DFT results

rutile (TiO₂) was studied in an optimally tuned hybrid (PBE-based), where its excess of the minimum direct energy gap over Eg as predicted by the optimally tuned hybrid equals 0.00 eV, its tuned short-range Fock exchange fraction α equals 19.9 % and its spread of the Wannier function used for tuning equals 1.16 Å².
LiSrP (P6₃/mmc) was studied in an optimally tuned hybrid (PBE-based, with a spin-orbit correction), where its excess of the minimum direct energy gap over Eg as predicted by the optimally tuned hybrid equals 0.10 eV.
KAl(SO₄)₂ (P3̄) was studied in an optimally tuned hybrid (PBE-based), where its excess of the minimum direct energy gap over Eg as predicted by the optimally tuned hybrid equals 0.13 eV, its tuned short-range Fock exchange fraction α equals 42.8 % and its spread of the Wannier function used for tuning equals 3.10 Å².
CaHgO₂ (R3̄m) was studied in an optimally tuned hybrid (PBE-based, with a spin-orbit correction), where its excess of the minimum direct energy gap over Eg as predicted by the optimally tuned hybrid equals 0.44 eV.
Within an optimally tuned hybrid (PBE-based, with a spin-orbit correction), Cs₂BaPa₂O₇ (I4/mmm) is found to have an excess of the minimum direct energy gap over Eg as predicted by the optimally tuned hybrid of 0.00 eV.
Within an optimally tuned hybrid (PBE-based, with a spin-orbit correction), CsAlH₂ (Cmcm) is found to have an excess of the minimum direct energy gap over Eg as predicted by the optimally tuned hybrid of 0.00 eV.
Rb2Sn2O3 (R-3m) was studied in an optimally tuned hybrid (PBE-based, with a spin-orbit correction), where its excess of the minimum direct energy gap over Eg as predicted by the optimally tuned hybrid equals 0.00 eV.
Within an optimally tuned hybrid (PBE-based, with a spin-orbit correction), RbAgSe (P4/nmm) is found to have an excess of the minimum direct energy gap over Eg as predicted by the optimally tuned hybrid of 0.04 eV.
elpasolite Cs₂NaInF₆ was studied in an optimally tuned hybrid (PBE-based, with a spin-orbit correction), where its excess of the minimum direct energy gap over Eg as predicted by the optimally tuned hybrid equals 0.00 eV.
LuBi₃O₄Se₂ (Amm2) was studied in an optimally tuned hybrid (PBE-based, with a spin-orbit correction), where its excess of the minimum direct energy gap over Eg as predicted by the optimally tuned hybrid equals 0.43 eV.
RbBF₄ (I4₁/amd) was studied in an optimally tuned hybrid (PBE-based, with a spin-orbit correction), where its excess of the minimum direct energy gap over Eg as predicted by the optimally tuned hybrid equals 0.00 eV.
B2O3 (P32) was studied in an optimally tuned hybrid (PBE-based), where its excess of the minimum direct energy gap over Eg as predicted by the optimally tuned hybrid equals 0.00 eV, its tuned short-range Fock exchange fraction α equals 39.0 % and its spread of the Wannier function used for tuning equals 0.76 Å².
Within an optimally tuned hybrid (PBE-based, with a spin-orbit correction), chalcopyrite ZnGeN₂ is found to have an excess of the minimum direct energy gap over Eg as predicted by the optimally tuned hybrid of 0.00 eV.
KTlAg2S2 (P4/nmm) was studied in an optimally tuned hybrid (PBE-based, with a spin-orbit correction), where its excess of the minimum direct energy gap over Eg as predicted by the optimally tuned hybrid equals 0.42 eV.
Within an optimally tuned hybrid (PBE-based, with a spin-orbit correction), Rb₂LiAlF₆ (Fm3̄m) is found to have an excess of the minimum direct energy gap over Eg as predicted by the optimally tuned hybrid of 0.00 eV.
Within an optimally tuned hybrid (PBE-based, with a spin-orbit correction), SrLaNI₂ (C2/m) is found to have an excess of the minimum direct energy gap over Eg as predicted by the optimally tuned hybrid of 0.09 eV.
Within an optimally tuned hybrid (PBE-based), HeSiO₂ (Ima2) is found to have an excess of the minimum direct energy gap over Eg as predicted by the optimally tuned hybrid of 0.00 eV, a tuned short-range Fock exchange fraction α of 39.7 % and a spread of the Wannier function used for tuning of 1.14 Å².
KIn(CN2)2 (C2/m) was studied in an optimally tuned hybrid (PBE-based, with a spin-orbit correction), where its excess of the minimum direct energy gap over Eg as predicted by the optimally tuned hybrid equals 0.17 eV.
Ba₅(BO₃)₃Br (C222₁) was studied in an optimally tuned hybrid (PBE-based, with a spin-orbit correction), where its excess of the minimum direct energy gap over Eg as predicted by the optimally tuned hybrid equals 0.08 eV.
Li4Br3Cl (I-42m) was studied in an optimally tuned hybrid (PBE-based, with a spin-orbit correction), where its excess of the minimum direct energy gap over Eg as predicted by the optimally tuned hybrid equals 0.00 eV.
LuOBr (P4/nmm) was studied in an optimally tuned hybrid (PBE-based, with a spin-orbit correction), where its excess of the minimum direct energy gap over Eg as predicted by the optimally tuned hybrid equals 0.00 eV.
Rb2PH2 (Cm) was studied in an optimally tuned hybrid (PBE-based, with a spin-orbit correction), where its excess of the minimum direct energy gap over Eg as predicted by the optimally tuned hybrid equals 0.00 eV.
Na₄Al₃Ti₃O₁₂Cl (P4̄3n) was studied in an optimally tuned hybrid (PBE-based), where its excess of the minimum direct energy gap over Eg as predicted by the optimally tuned hybrid equals 0.00 eV, its tuned short-range Fock exchange fraction α equals 30.4 % and its spread of the Wannier function used for tuning equals 1.03 Å².
CdAlGeN₃ (Cc) was studied in an optimally tuned hybrid (PBE-based, with a spin-orbit correction), where its excess of the minimum direct energy gap over Eg as predicted by the optimally tuned hybrid equals 0.41 eV.